Calculated properties

NiSi [Pnma], point defect Co(Ni), rich limits set by the pure elements or spontaneous vacancies, ignoring other compounds
functional: r²SCAN
remark: not checked against measurements
solution energy of Co under Ni-rich conditions, relative to bulk Co: -0.03 eV
solution energy of Co under Si-rich conditions, relative to bulk Co: -0.97 eV

hydrogenated amorphous silicon carbonitride (SiCN:H) with 39% H (modelled as Si36N22C28H54), one Xe atom, at one cell's lowest site, centred 2.06 Å from the nearest atom of the undisturbed glass, closest contact Xe to H 2.90 Å
functional: r2SCAN+rVV10
remark: not checked against measurements; the glass is a bond-switching model
solution energy (relative to the free gas, negative if bound): -0.07 eV
zero-point correction to the dissolution energy: 0.01 eV

OSG (SiCOH) with two methyl groups per three Si atoms (modeled as Si27C18O45H54), one Xe atom, at one cell's lowest site, centred 3.21 Å from the nearest atom of the undisturbed glass, closest contact Xe to H 3.30 Å
functional: rev-vdW-DF2 on r2SCAN+rVV10 geometries
remark: not checked against measurements; the glass is a bond-switching model
solution energy (relative to the free gas, negative if bound): -0.28 eV

amorphous silicon oxycarbide with 9% C and no H (modelled as Si42C10O64), one HF molecule, at one cell's lowest site, centred 2.59 Å from the nearest atom of the undisturbed glass, closest contact H to O 1.68 Å
functional: rev-vdW-DF2 on r2SCAN+rVV10 geometries
remark: not checked against measurements; the glass is a bond-switching model; for the intact gas, which may also react with the glass
solution energy (relative to the free gas, negative if bound): -0.49 eV

amorphous GeS2, one He atom, at one cell's lowest site, centred 3.34 Å from the nearest atom of the undisturbed glass, closest contact He to Ge 3.36 Å
functional: r2SCAN+rVV10
remark: not checked against measurements; a learned potential made the glass
solution energy (relative to the free gas, negative if bound): -0.02 eV
zero-point correction to the dissolution energy: 0.02 eV

added zinc atom in amorphous SiOₓ at x = 1.75, charge +1, Fermi level at mid-gap, mean over cells' lowest sites
functional: r²SCAN
remark: not checked against measurements; the glass is a bond-switching model
E_sol (ref. bulk Zn): 2.87 eV
solution energy relative to an isolated Zn atom: 1.40 eV

hydrogenated amorphous silicon carbon nitride (SiCN:H) with 21 at.% H (model composition Si46N32C26H28), one HF molecule, at one cell's lowest site, centred 2.22 Å from the nearest atom of the undisturbed glass, closest contact H to N 1.60 Å
functional: PBE0-D3(BJ) on r2SCAN+rVV10 geometries
remark: not checked against measurements; the glass is a bond-switching model; for the intact gas, which may also react with the glass
solution energy (relative to the free gas, negative if bound): -0.71 eV

Mo2N [I41/amd], point defect Cu(N), rich limits set by the pure elements or spontaneous vacancies, ignoring other compounds
functional: PBEsol on r2SCAN geometries
remark: not checked against measurements; the host's order may not be its lowest; the perfect host can distort, which makes this less sure
solution energy of Cu under Mo-rich conditions, relative to bulk Cu: 4.17 eV
solution energy of Cu under N-rich conditions, relative to bulk Cu: 4.76 eV

single In interstitial in borosilicate glass containing four B per 15 Si atoms, charge +1, Fermi level at mid-gap, mean over cells' lowest sites
functional: HSE06 on r2SCAN geometries
remark: not checked against measurements; the glass is a bond-switching model
solution energy relative to an isolated In atom: -1.98 eV

an extra Sn atom in organosilicate glass (SiCOH) with CH2 as a quarter of its bridges, charge +2, Fermi level at mid-gap, mean over cells' lowest sites
functional: DD-PBE0 on r2SCAN geometries
remark: not checked against measurements; the glass is a bond-switching model
solution energy relative to an isolated Sn atom: 0.63 eV

added copper atom in amorphous SiOₓ at x = 1.5, charge +1, Fermi level at mid-gap, mean over cells' lowest sites
functional: r²SCAN
remark: not checked against measurements; the glass is a bond-switching model; the glass settled further in some cells
E_sol (ref. bulk Cu): 2.40 eV
solution energy relative to an isolated Cu atom: -1.49 eV

non-crystalline Al3O3N, one He atom, at one cell's lowest site, centred 2.26 Å from the nearest atom of the undisturbed glass, closest contact He to O 2.35 Å
functional: r2SCAN on r2SCAN+rVV10 geometries
remark: not checked against measurements; a learned potential made the glass
solution energy (relative to the free gas, negative if bound): 0.39 eV

an extra Cd atom in amorphous SiO2, charge +2, Fermi level at mid-gap, mean over cells' lowest sites
functional: DD-PBE0 on r2SCAN geometries
remark: not checked against measurements; a learned potential made the glass
solution energy relative to an isolated Cd atom: 0.77 eV

Cu interstitial in a-Al2SiO5, charge +2, Fermi level at mid-gap, mean over cells' lowest sites
functional: DD-PBE0 on r2SCAN geometries
remark: not checked against measurements; a learned potential made the glass
solution energy relative to an isolated Cu atom: -1.69 eV

an extra Ni atom in amorphous Al2O3, charge +2, Fermi level at mid-gap, mean over cells' lowest sites
functional: r²SCAN
remark: not checked against measurements; a learned potential made the glass; the glass settled further in some cells
E_sol (ref. bulk Ni): 1.75 eV
solution energy relative to an isolated Ni atom: -2.84 eV

K interstitial in a-TaN, relaxed from the largest voids, mean over sites
functional: RPBE on r2SCAN geometries
remark: not checked against measurements; a learned potential made the glass; the glass settled further at some sites
E_sol (ref. bulk K): 2.43 eV